Relaxed structures from a DFT study of these cases:
- a Si dangling bond (backed by two Si and one Ge) with B in place of the Si near the interface of HfO2/SiO2 on Si0.75Ge0.25(001) strained to Si
- a Si dangling bond (backed by two Si and one Ge) near the interface of HfO2/SiO2 on Si0.75Ge0.25(001) strained to Si

They can include metastable forms and reference structures, such as a clean host or a free molecule. Learned potentials proposed many of the starting structures, and made any amorphous part.

A periodic cell (BGe22H3Hf33O130Si99), relaxed in HSE06:
288
Lattice="10.8885 0 0 0 10.8885 0 1.0626 -0.3853 38.1647" pbc="T T T"
O 2.829 2.761 0.111
Si 4.034 3.854 0.244
O 8.297 8.139 0.159
Si 9.465 9.266 0.22
Si 1.583 1.743 0.345
Si 1.985 7.062 0.303
Si 4.05 9.393 0.297
Si 7.191 6.985 0.417
Si 7.483 1.799 0.51
Si 9.116 3.563 0.512
Si 0.229 8.132 1.516
Si 8.497 0.046 1.65
Ge 2.809 0.055 1.565
Si 5.658 2.768 1.631
Si 3.052 5.505 1.647
Ge 5.567 8.18 1.645
Ge 10.935 2.748 1.778
Ge 8.281 5.388 1.752
Si 4.276 1.371 2.957
Ge 1.537 4.212 3.005
Si 9.791 6.786 2.974
Si 1.498 9.518 2.985
Ge 6.997 9.615 2.983
Si 4.314 6.802 3.123
Si 9.745 1.288 3.188
Si 6.893 4.089 3.151
Si 5.589 0.039 4.392
Ge 2.908 2.733 4.365
Si 8.325 2.712 4.436
Si 0.178 5.503 4.446
Si 2.89 8.198 4.379
Ge 8.378 8.155 4.354
Si 5.626 5.47 4.526
Si 0.235 10.838 4.481
Si 1.564 1.364 5.811
Si 6.95 1.374 5.763
Si 4.232 4.103 5.791
Si 9.711 4.092 5.79
Si 7.018 6.826 5.833
Si 1.54 6.855 5.76
Si 4.26 9.543 5.782
Si 9.712 9.518 5.778
Ge 8.328 0.003 7.138
Si 2.938 0.04 7.174
Ge 5.588 2.726 7.158
Si 11.073 2.727 7.165
Ge 2.877 5.479 7.161
Si 8.385 5.47 7.18
Ge 11.036 8.145 7.173
Si 5.632 8.186 7.174
Si 9.708 1.367 8.529
Si 1.516 4.103 8.549
Si 4.292 6.803 8.549
Ge 1.532 9.565 8.544
Si 4.266 1.37 8.589
Ge 6.977 4.127 8.563
Si 9.697 6.794 8.607
Si 6.983 9.533 8.561
Si 5.666 0.026 9.927
Si 10.993 -0.005 9.915
Si 2.925 2.8 9.897
Ge 2.922 8.156 9.939
Si 8.336 8.188 9.945
Ge 8.335 2.692 9.963
Si 11.067 5.439 9.953
Si 5.602 5.472 9.974
Si 1.499 1.421 11.105
Si 4.315 9.565 11.248
Si 9.664 4.126 11.297
Si 1.534 6.79 11.33
Si 6.952 6.863 11.303
Si 6.973 1.329 11.403
Si 4.287 4.091 11.379
Si 9.655 9.54 11.369
Ge 2.892 0.105 12.452
Ge 11.023 2.661 12.551
Si 2.96 5.526 12.708
Ge 8.284 5.48 12.701
Si 11.066 8.166 12.673
Si 8.271 -0.053 12.824
Si 5.615 2.672 12.787
Ge 5.599 8.232 12.755
Si 1.641 9.569 13.842
Ge 1.594 4.019 13.886
Si 9.743 1.286 14.049
Si 4.329 1.134 14.084
Si 9.716 6.842 14.072
Si 6.954 4.069 14.154
Si 4.218 6.901 14.193
Ge 6.907 9.593 14.448
B 4.958 10.232 14.853
Si 2.679 2.4 15.22
Si 10.913 5.179 15.208
Si 0.534 0.143 15.266
Si 8.697 2.942 15.303
Si 3.368 8.866 15.264
Si 5.832 5.737 15.44
Si 8.217 7.831 15.635
O 1.534 1.355 15.712
O 9.799 4.08 15.758
O 7.061 6.718 15.885
H 0.774 5.796 16.321
O 8.17 2.175 16.647
O 3.093 3.22 16.559
O 11.2 10.223 16.678
O 2.626 8.835 16.768
O 5.113 5.385 16.86
O 8.917 8.052 17.11
Si 1.34 9.377 17.625
O 6.488 3.538 18.038
Si 7.872 2.705 18.144
Si 2.606 3.34 18.096
O 10.069 5.891 18.15
O 1.088 3.951 18.203
O 11.318 8.186 18.249
Si 5.32 4.629 18.262
Si 9.858 7.486 18.317
O 9.241 3.458 18.618
O 2.68 1.873 18.738
O 3.834 4.183 18.764
Si 10.526 4.465 18.786
O 1.935 10.249 18.851
O 7.473 1.498 19.116
O 5.942 5.551 19.44
Si 2.057 0.742 19.686
O 9.117 7.763 19.762
O 0.561 1.27 20.055
O 6.668 10.077 20.127
Si 7.535 0.546 20.406
O 10.737 4.688 20.36
O 9.127 0.254 20.611
O 2.922 0.569 21.032
Si 6.383 5.18 20.955
Si 10.39 1.028 21.221
O 7.828 4.535 21.239
Si 9.229 7.984 21.365
Hf 6.003 8.794 21.449
O 5.28 4.158 21.595
O 6.374 6.654 21.651
O 7.07 1.211 21.793
O 3.254 5.763 21.831
O 10.37 8.951 21.788
Hf 9.725 4.461 21.973
O 4.159 8.232 22.037
O 10.03 2.41 22.064
O 9.333 6.568 22.207
O 7.867 8.543 22.162
O 2.855 3.151 22.333
O 1.564 7.708 22.318
Si 3.891 4.372 22.355
O 11.049 0.282 22.5
Si 3.025 7.193 22.532
O 5.432 10.252 22.736
Hf 3.136 1.041 22.938
O 11.283 4.805 23.304
Hf 0.71 9.241 23.299
O 2.607 9.961 23.447
Hf 7.588 6.63 23.465
Hf 6.583 0.85 23.683
O 4.894 1.936 23.732
O 1.588 1.825 23.885
O 3.846 4.604 24.009
O 6.477 5.012 23.983
Hf 10.44 1.547 24.114
O 8.861 4.865 24.094
O 8.409 1.983 24.165
O 3.361 7.214 24.204
O 5.893 7.609 24.194
Hf 1.849 3.834 24.336
Hf 4.455 9.194 24.284
O 11.467 7.83 24.825
Hf 10.43 6.033 24.884
O 8.73 7.436 24.93
O 10.648 10.615 24.898
Hf 5.05 5.922 25.147
O 6.223 10.158 25.055
O 3.715 0.338 25.23
Hf 7.505 3.61 25.173
O 11.007 3.07 25.42
O 1.381 5.487 25.612
O 6.577 1.681 25.686
Hf 4.541 2.191 25.868
O 2.717 3.01 26.052
O 5.591 4.012 26.089
Hf 2.163 7.317 26.171
O 3.715 8.777 26.184
O 6.7 6.273 26.488
O 3.761 6.027 26.667
O 8.614 9.765 26.677
O 9.789 5.997 26.759
Hf 6.833 -0.244 26.915
Hf 8.307 7.579 26.934
O 1.463 0.773 27.02
O 1.288 9.122 27.034
Hf 10.533 10.427 26.951
O 7.99 3.755 27.069
Hf 3.026 10.471 27.071
O 9.934 1.455 27.203
Hf 0.941 2.711 27.319
O 4.697 0.9 27.509
O 6.51 8.826 27.723
Hf 6.514 4.919 28.054
O 1.947 6.899 28.226
O 9.982 7.932 28.174
O 7.265 1.14 28.342
O 10.39 3.914 28.36
Hf 8.877 2.498 28.54
O 2.245 3.782 28.48
O 4.912 3.68 28.624
Hf 3.383 5.465 28.651
O 8.03 6.174 28.701
Hf 9.961 5.858 28.902
O 5.221 6.396 29.005
O 2.777 9.715 29.035
O 10.625 10.325 29.029
Hf 0.837 8.508 29.137
Hf 5.598 1.881 29.361
O 0.922 1.867 29.52
O 7.3 3.464 29.568
Hf 5.771 8.334 29.551
O 5.408 10.485 29.81
O 3.733 1.508 30.057
O 11.066 6.935 30.27
O 9.268 1.867 30.427
Hf 2.357 2.968 30.363
O 2.897 5.103 30.534
O 7.381 8.212 30.536
Hf 10.894 0.482 30.743
Hf 3.614 10.366 30.684
O 9.544 4.643 30.915
O 0.903 9.354 31.045
O 4.418 8.483 31.058
O 5.855 2.494 31.406
Hf 7.93 3.237 31.558
O 1.948 0.843 31.76
O 1.065 3.684 31.824
Si 10.584 4.49 32.129
Si 7.716 8.404 32.101
O 3.511 3.384 32.222
O 7.075 4.918 32.246
Hf 11.162 7.862 32.304
O 9.882 0.093 32.437
O 2.4 7.211 32.42
O 9.174 7.842 32.358
O 7.47 9.948 32.482
Hf 2.519 5.184 32.616
Si 4.83 2.596 32.674
O 7.818 1.702 32.792
O 11.243 5.808 32.774
O 6.511 7.586 32.917
O 3.216 9.837 32.861
O 4.251 1.116 33.038
Si 8.414 0.243 33.087
Si 2.744 0.47 33.15
O 4.734 5.95 33.102
Hf 4.058 7.95 33.124
O 9.776 3.581 33.238
Si 6.381 5.937 33.252
O 5.424 3.306 34.016
O 11.183 8.707 34.1
O 1.919 0.779 34.464
O 2.443 5.196 34.576
O 8.265 0.059 34.709
O 7.186 5.838 34.666
Si 9.982 3.423 34.897
O 3.422 7.602 34.979
O 11.508 2.875 35.242
O 8.795 2.488 35.426
O 9.625 4.896 35.441
O 9.262 7.449 35.413
O 3.483 2.518 35.498
Si 5.107 2.777 35.541
Si 10.756 8.124 35.532
Si 1.952 1.944 35.6
Si 8.484 6.048 35.63
Si 2.444 6.442 35.601
Si 7.805 1.229 35.72
O 6.194 1.555 35.663
O 11.828 6.972 35.884
O 5.434 3.758 36.803
O 10.806 9.188 36.79
O 1.859 1.245 37.055
O 2.843 5.866 37.071
O 7.861 5.98 37.125
O 8.108 0.77 37.228
H 5.764 9.583 37.257
H 10.668 3.609 37.355
O 3.992 7.919 37.992

A periodic cell (BGe22H3Hf33O130Si99, charge -1, net moment 1 μB), relaxed in HSE06:
288
Lattice="10.8885 0 0 0 10.8885 0 1.0626 -0.3853 38.1647" pbc="T T T"
O 2.838 2.746 0.088
O 8.308 8.121 0.138
Si 4.039 3.842 0.245
Si 9.471 9.255 0.221
Si 1.592 1.73 0.344
Si 1.991 7.053 0.307
Si 4.059 9.378 0.3
Si 7.199 6.973 0.418
Si 7.487 1.786 0.514
Si 9.122 3.55 0.513
Si 0.236 8.123 1.518
Ge 2.817 0.042 1.564
Si 5.662 2.757 1.632
Si 3.057 5.493 1.647
Ge 5.576 8.165 1.646
Si 8.501 0.032 1.651
Ge 0.056 2.736 1.775
Ge 8.29 5.376 1.751
Si 4.281 1.359 2.96
Ge 1.544 4.198 3.008
Si 9.799 6.775 2.977
Si 1.506 9.508 2.988
Ge 7.006 9.598 2.988
Si 4.323 6.787 3.123
Si 9.753 1.275 3.186
Si 6.901 4.077 3.151
Si 5.596 0.022 4.389
Ge 2.916 2.722 4.372
Si 8.333 2.697 4.436
Si 0.187 5.491 4.448
Ge 8.39 8.142 4.362
Si 2.901 8.186 4.379
Si 5.636 5.457 4.529
Si 0.243 10.828 4.484
Si 1.571 1.352 5.818
Si 6.959 1.352 5.758
Si 4.243 4.091 5.797
Si 9.719 4.079 5.791
Si 1.554 6.842 5.759
Si 7.027 6.814 5.839
Si 4.268 9.53 5.787
Si 9.726 9.506 5.786
Ge 8.335 -0.011 7.143
Si 2.946 0.028 7.182
Ge 5.596 2.698 7.152
Si 11.08 2.717 7.172
Ge 2.89 5.472 7.167
Si 8.394 5.455 7.183
Ge 11.057 8.134 7.176
Si 5.641 8.175 7.181
Si 9.713 1.355 8.534
Si 4.275 1.357 8.599
Si 1.528 4.095 8.552
Ge 6.982 4.098 8.55
Si 4.301 6.797 8.562
Si 9.712 6.786 8.604
Si 6.991 9.521 8.571
Ge 1.546 9.553 8.559
Si 5.671 0.011 9.942
Si 10.997 -0.016 9.921
Si 2.929 2.789 9.904
Si 8.349 8.168 9.943
Ge 8.338 2.68 9.967
Si 5.611 5.434 9.957
Si 11.084 5.437 9.955
Ge 2.951 8.165 9.966
Si 1.519 1.392 11.109
Si 9.69 4.105 11.288
Si 1.549 6.793 11.336
Si 6.97 6.809 11.27
Si 4.356 9.551 11.302
Si 6.977 1.32 11.415
Si 4.292 4.081 11.389
Si 9.656 9.53 11.378
Ge 2.938 0.125 12.486
Ge 11.042 2.645 12.541
Si 2.98 5.539 12.717
Ge 8.314 5.466 12.681
Ge 5.685 8.184 12.741
Si 11.086 8.176 12.682
Si 8.263 -0.071 12.839
Si 5.606 2.655 12.804
Ge 1.584 4.04 13.877
Si 1.654 9.591 13.85
Si 9.737 1.293 14.044
Si 6.956 4.082 14.133
Si 9.707 6.862 14.066
Si 4.334 1.14 14.151
Si 4.233 6.944 14.188
Ge 6.838 9.591 14.431
B 4.931 10.279 14.948
Si 2.683 2.434 15.206
Si 10.901 5.199 15.189
Si 0.54 0.171 15.256
Si 8.695 2.963 15.283
Si 3.412 8.937 15.266
Si 5.839 5.759 15.417
Si 8.199 7.876 15.616
O 1.535 1.385 15.712
O 9.799 4.093 15.763
O 7.072 6.726 15.883
H 0.766 5.804 16.308
O 8.165 2.204 16.639
O 3.078 3.262 16.557
O 11.203 10.249 16.676
O 5.136 5.379 16.848
O 2.609 8.81 16.759
O 8.905 8.07 17.109
Si 1.343 9.383 17.6
Si 7.875 2.715 18.134
Si 2.603 3.367 18.086
O 6.482 3.532 18.087
O 1.085 3.972 18.218
O 10.062 5.912 18.159
Si 5.319 4.638 18.251
Si 9.849 7.511 18.302
O 11.304 8.217 18.262
O 9.236 3.474 18.629
O 2.679 1.903 18.744
O 3.832 4.207 18.768
Si 10.52 4.484 18.775
O 1.941 10.259 18.836
O 7.509 1.493 19.108
O 5.936 5.568 19.438
Si 2.055 0.751 19.657
O 9.112 7.774 19.766
O 0.558 1.273 20.043
O 6.674 10.082 20.126
Si 7.542 0.552 20.396
O 10.728 4.703 20.359
O 9.127 0.245 20.641
Si 6.373 5.181 20.944
O 2.914 0.579 21.017
Si 10.399 1.029 21.214
O 7.817 4.543 21.252
Si 9.222 7.984 21.362
Hf 6.002 8.788 21.424
O 5.272 4.158 21.59
O 6.357 6.649 21.656
O 7.061 1.223 21.78
O 3.247 5.768 21.829
O 10.348 8.956 21.82
Hf 9.72 4.463 21.958
O 10.035 2.409 22.064
O 4.16 8.236 22.058
O 9.331 6.569 22.212
O 7.852 8.533 22.16
O 2.841 3.159 22.328
Si 3.883 4.375 22.346
O 1.562 7.716 22.316
O 11.075 0.29 22.493
Si 3.02 7.196 22.533
O 5.445 10.241 22.724
Hf 3.122 1.044 22.912
O 11.276 4.806 23.303
Hf 0.71 9.248 23.299
O 2.612 9.968 23.445
Hf 7.579 6.621 23.456
Hf 6.579 0.85 23.663
O 4.882 1.925 23.719
O 1.589 1.83 23.888
O 3.842 4.601 24.003
O 6.47 5.003 23.985
Hf 10.439 1.552 24.101
O 8.854 4.865 24.099
O 8.407 1.98 24.16
O 3.351 7.21 24.206
O 5.888 7.598 24.206
Hf 1.844 3.838 24.331
Hf 4.458 9.189 24.271
O 11.463 7.834 24.825
Hf 10.423 6.037 24.874
O 8.721 7.434 24.926
O 10.645 10.62 24.892
O 6.222 10.156 25.046
Hf 5.045 5.916 25.146
O 3.714 0.334 25.24
Hf 7.502 3.607 25.169
O 11.002 3.068 25.417
O 1.373 5.489 25.609
O 6.57 1.679 25.674
Hf 4.534 2.185 25.855
O 2.714 3.013 26.051
O 5.587 4.008 26.093
Hf 2.16 7.317 26.166
O 3.712 8.774 26.178
O 6.696 6.27 26.491
O 3.755 6.023 26.665
O 8.614 9.764 26.671
O 9.784 5.998 26.753
Hf 6.833 -0.242 26.901
Hf 8.303 7.576 26.925
Hf 10.533 10.427 26.943
O 1.462 0.772 27.019
O 1.287 9.122 27.032
O 7.987 3.752 27.067
Hf 3.027 10.469 27.066
O 9.933 1.453 27.202
Hf 0.94 2.71 27.312
O 4.696 0.905 27.508
O 6.505 8.831 27.717
Hf 6.511 4.915 28.051
O 1.944 6.899 28.224
O 9.979 7.931 28.171
O 7.263 1.139 28.334
O 10.388 3.913 28.355
Hf 8.875 2.497 28.535
O 2.241 3.783 28.477
O 4.908 3.685 28.632
Hf 3.381 5.465 28.648
O 8.028 6.17 28.699
Hf 9.959 5.857 28.896
O 5.218 6.399 29.002
O 2.777 9.712 29.035
O 10.624 10.324 29.025
Hf 0.833 8.506 29.133
Hf 5.596 1.879 29.355
O 0.921 1.866 29.518
Hf 5.769 8.335 29.544
O 7.298 3.46 29.565
O 5.409 10.487 29.81
O 3.73 1.507 30.052
O 11.064 6.931 30.265
O 9.267 1.864 30.423
Hf 2.356 2.967 30.357
O 2.895 5.101 30.532
O 7.379 8.211 30.529
Hf 10.893 0.479 30.738
Hf 3.614 10.366 30.682
O 9.543 4.639 30.911
O 0.897 9.35 31.041
O 4.419 8.482 31.054
O 5.854 2.491 31.401
Hf 7.929 3.232 31.555
O 1.947 0.836 31.755
O 1.064 3.678 31.82
Si 10.583 4.484 32.126
Si 7.715 8.4 32.095
O 3.511 3.38 32.217
O 7.074 4.915 32.24
O 9.173 7.836 32.349
Hf 11.162 7.857 32.303
O 9.881 0.091 32.432
O 2.399 7.206 32.415
O 7.47 9.943 32.477
Hf 2.517 5.179 32.614
Si 4.83 2.591 32.671
O 7.815 1.696 32.784
O 11.242 5.802 32.768
O 6.511 7.582 32.91
O 3.214 9.832 32.857
O 4.25 1.109 33.026
Si 8.414 0.239 33.084
Si 2.742 0.465 33.146
O 4.735 5.946 33.096
Hf 4.057 7.944 33.121
O 9.775 3.574 33.232
Si 6.382 5.932 33.248
O 5.425 3.299 34.011
O 11.179 8.704 34.094
O 1.917 0.773 34.459
O 2.447 5.193 34.572
O 8.264 0.054 34.704
O 7.188 5.833 34.66
Si 9.984 3.416 34.895
O 3.421 7.597 34.972
O 11.51 2.868 35.231
O 8.794 2.481 35.415
O 9.627 4.891 35.43
O 9.262 7.444 35.401
O 3.484 2.512 35.484
Si 5.108 2.771 35.541
Si 10.754 8.12 35.53
Si 1.954 1.937 35.599
Si 8.485 6.043 35.629
Si 2.445 6.437 35.601
Si 7.805 1.222 35.72
O 6.195 1.546 35.653
O 11.826 6.963 35.867
O 5.438 3.753 36.797
O 10.81 9.181 36.785
O 1.864 1.236 37.049
O 2.841 5.862 37.068
O 7.864 5.971 37.12
O 8.112 0.764 37.223
H 10.662 3.586 37.347
H 5.774 9.565 37.257
O 4.004 7.904 37.983

A periodic cell (BGe22H3Hf33O130Si99, charge -2), relaxed in HSE06:
288
Lattice="10.8885 0 0 0 10.8885 0 1.0626 -0.3853 38.1647" pbc="T T T"
O 2.832 2.742 0.075
O 8.304 8.116 0.123
Si 4.034 3.838 0.25
Si 9.465 9.25 0.226
Si 1.588 1.727 0.348
Si 1.986 7.051 0.315
Si 4.051 9.375 0.306
Si 7.194 6.97 0.422
Si 7.481 1.783 0.523
Si 9.114 3.546 0.52
Si 0.23 8.12 1.524
Ge 2.809 0.04 1.569
Si 5.656 2.753 1.638
Ge 5.571 8.162 1.648
Si 8.495 0.028 1.655
Si 3.051 5.489 1.652
Ge 0.053 2.735 1.779
Ge 8.285 5.375 1.757
Si 4.274 1.357 2.966
Ge 1.54 4.195 3.017
Si 9.794 6.773 2.985
Si 1.5 9.504 2.994
Ge 7.001 9.592 2.992
Si 4.318 6.784 3.127
Si 9.748 1.273 3.19
Si 6.896 4.074 3.156
Si 5.589 0.019 4.389
Ge 2.913 2.72 4.382
Si 8.327 2.694 4.441
Ge 8.386 8.14 4.372
Si 2.898 8.184 4.383
Si 0.184 5.49 4.456
Si 5.632 5.455 4.535
Si 0.239 10.828 4.49
Si 1.567 1.349 5.828
Si 6.95 1.345 5.759
Si 4.242 4.09 5.808
Si 9.714 4.078 5.8
Si 1.552 6.842 5.766
Si 7.021 6.811 5.848
Si 4.264 9.53 5.794
Si 9.722 9.508 5.795
Ge 8.329 -0.009 7.15
Si 2.945 0.028 7.192
Ge 5.594 2.691 7.158
Si 11.077 2.717 7.179
Ge 2.89 5.474 7.178
Si 8.392 5.455 7.192
Ge 11.056 8.136 7.184
Si 5.639 8.177 7.192
Si 9.71 1.354 8.537
Si 4.273 1.356 8.613
Si 1.527 4.096 8.558
Ge 6.975 4.097 8.552
Si 4.301 6.802 8.574
Si 9.708 6.791 8.611
Si 6.987 9.523 8.582
Ge 1.546 9.553 8.572
Si 10.99 -0.013 9.922
Si 2.928 2.794 9.912
Si 5.668 0.009 9.955
Ge 8.337 2.683 9.97
Si 5.613 5.432 9.958
Si 11.087 5.444 9.956
Ge 2.962 8.177 9.985
Si 8.349 8.17 9.95
Si 1.508 1.396 11.108
Si 9.694 4.111 11.284
Si 1.551 6.797 11.345
Si 6.973 6.8 11.27
Si 4.366 9.558 11.34
Si 6.977 1.321 11.422
Si 4.293 4.088 11.398
Si 9.659 9.534 11.389
Ge 2.945 0.147 12.492
Ge 11.038 2.65 12.534
Si 2.987 5.549 12.726
Ge 8.327 5.47 12.668
Si 11.092 8.187 12.69
Si 8.268 -0.066 12.845
Si 5.604 2.661 12.807
Ge 5.698 8.191 12.759
Si 1.662 9.608 13.848
Ge 1.579 4.048 13.871
Si 9.741 1.304 14.047
Si 6.966 4.094 14.119
Si 9.709 6.867 14.066
Si 4.348 1.14 14.158
Si 4.236 6.958 14.196
Ge 6.829 9.614 14.436
B 4.926 10.277 14.895
Si 0.547 0.186 15.248
Si 2.693 2.444 15.191
Si 10.9 5.207 15.18
Si 3.435 8.964 15.246
Si 8.701 2.985 15.27
Si 5.851 5.767 15.4
Si 8.201 7.895 15.606
O 1.542 1.399 15.712
O 9.805 4.104 15.781
O 7.072 6.744 15.88
H 0.769 5.812 16.298
O 8.149 2.237 16.629
O 3.082 3.273 16.552
O 2.61 8.809 16.745
O 11.206 10.266 16.675
O 5.172 5.351 16.84
O 8.903 8.074 17.116
Si 1.351 9.387 17.579
Si 7.881 2.714 18.132
Si 2.608 3.375 18.075
O 6.475 3.511 18.161
O 1.088 3.975 18.221
O 10.067 5.92 18.169
Si 5.322 4.636 18.251
Si 9.856 7.52 18.294
O 11.308 8.229 18.261
O 9.238 3.477 18.638
O 2.685 1.915 18.745
O 3.83 4.219 18.767
Si 10.523 4.487 18.766
O 1.947 10.26 18.829
O 7.556 1.464 19.091
O 5.929 5.581 19.439
Si 2.06 0.753 19.639
O 9.126 7.778 19.772
O 0.561 1.272 20.037
O 6.687 10.074 20.125
Si 7.558 0.543 20.389
O 10.731 4.701 20.358
O 9.137 0.227 20.665
Si 6.369 5.178 20.937
O 2.916 0.582 21.007
Si 10.411 1.024 21.211
O 7.815 4.544 21.257
Si 9.225 7.98 21.365
Hf 6.005 8.777 21.409
O 5.271 4.153 21.589
O 6.35 6.641 21.664
O 7.065 1.223 21.767
O 3.247 5.767 21.833
O 10.337 8.955 21.85
Hf 9.721 4.459 21.947
O 10.042 2.403 22.065
O 4.162 8.235 22.067
O 9.336 6.563 22.218
O 7.848 8.519 22.159
O 2.835 3.161 22.324
Si 3.882 4.371 22.343
O 1.564 7.717 22.32
O 11.101 0.292 22.49
Si 3.021 7.194 22.536
O 5.463 10.227 22.717
Hf 3.116 1.045 22.897
O 11.274 4.802 23.304
Hf 0.716 9.25 23.305
O 2.621 9.97 23.444
Hf 7.577 6.612 23.452
Hf 6.583 0.846 23.648
O 4.882 1.914 23.704
O 1.593 1.832 23.895
O 3.845 4.592 24.003
O 6.467 4.995 23.988
Hf 10.443 1.554 24.095
O 8.852 4.862 24.105
O 8.41 1.979 24.157
O 3.351 7.204 24.209
O 5.889 7.589 24.213
Hf 1.845 3.837 24.33
Hf 4.465 9.187 24.266
O 11.464 7.836 24.829
Hf 10.422 6.037 24.868
O 8.718 7.432 24.924
O 10.649 10.622 24.891
O 6.225 10.153 25.041
Hf 5.045 5.912 25.148
O 3.72 0.329 25.247
Hf 7.502 3.603 25.168
O 11.001 3.065 25.418
O 1.371 5.488 25.608
O 6.567 1.677 25.665
Hf 4.529 2.182 25.84
O 2.711 3.016 26.055
O 5.587 4.005 26.102
Hf 2.16 7.316 26.167
O 3.713 8.769 26.177
O 6.695 6.27 26.493
O 3.754 6.019 26.668
O 8.616 9.765 26.669
O 9.786 5.999 26.751
Hf 6.828 -0.24 26.893
Hf 8.303 7.578 26.922
Hf 10.534 10.426 26.942
O 1.466 0.771 27.023
O 1.289 9.122 27.034
O 7.988 3.75 27.067
Hf 3.034 10.467 27.066
O 9.936 1.452 27.205
Hf 0.942 2.708 27.31
O 4.702 0.918 27.51
O 6.513 8.829 27.717
Hf 6.512 4.916 28.05
O 1.944 6.898 28.225
O 9.98 7.933 28.168
O 7.266 1.141 28.33
O 10.389 3.913 28.353
Hf 8.876 2.497 28.534
O 2.238 3.784 28.479
O 4.904 3.702 28.648
Hf 3.386 5.463 28.651
O 8.03 6.168 28.699
Hf 9.961 5.858 28.89
O 5.219 6.406 29.003
O 2.777 9.711 29.041
O 10.624 10.324 29.025
Hf 0.834 8.506 29.133
Hf 5.594 1.882 29.345
O 0.919 1.866 29.521
Hf 5.771 8.339 29.54
O 7.297 3.458 29.563
O 5.411 10.491 29.807
O 3.73 1.508 30.049
O 11.062 6.931 30.263
O 9.266 1.863 30.422
Hf 2.356 2.968 30.357
O 2.891 5.103 30.534
O 7.378 8.212 30.529
Hf 10.892 0.479 30.738
Hf 3.618 10.368 30.683
O 9.543 4.635 30.91
O 0.892 9.349 31.043
O 4.423 8.486 31.056
O 5.852 2.492 31.399
Hf 7.927 3.231 31.553
O 1.946 0.833 31.754
O 1.063 3.675 31.821
Si 10.581 4.481 32.126
Si 7.714 8.398 32.094
O 3.509 3.379 32.216
O 7.073 4.915 32.237
O 9.172 7.833 32.346
Hf 11.16 7.856 32.305
O 9.879 0.092 32.433
O 2.398 7.205 32.414
O 7.471 9.941 32.477
Hf 2.515 5.177 32.617
Si 4.829 2.59 32.669
O 7.812 1.693 32.78
O 11.242 5.8 32.767
O 6.511 7.58 32.91
O 3.212 9.83 32.858
O 4.249 1.106 33.019
Si 8.412 0.239 33.085
Si 2.741 0.464 33.146
O 4.735 5.945 33.094
Hf 4.055 7.943 33.122
O 9.772 3.572 33.232
Si 6.382 5.93 33.248
O 5.424 3.297 34.01
O 11.173 8.705 34.093
O 1.915 0.772 34.456
O 2.45 5.192 34.571
O 8.262 0.054 34.703
O 7.187 5.83 34.658
Si 9.981 3.414 34.897
O 3.42 7.595 34.97
O 11.508 2.866 35.224
O 8.789 2.479 35.409
O 9.625 4.891 35.426
O 9.258 7.441 35.394
O 3.481 2.51 35.474
Si 5.105 2.77 35.543
Si 10.75 8.12 35.532
O 6.191 1.543 35.647
Si 1.951 1.934 35.6
Si 8.482 6.042 35.632
Si 2.444 6.435 35.605
Si 7.802 1.221 35.725
O 11.823 6.959 35.854
O 5.435 3.75 36.796
O 10.809 9.176 36.785
O 1.86 1.233 37.047
O 2.835 5.862 37.069
O 7.86 5.968 37.119
O 8.109 0.765 37.224
H 10.644 3.575 37.347
H 5.761 9.562 37.258
O 3.997 7.9 37.98
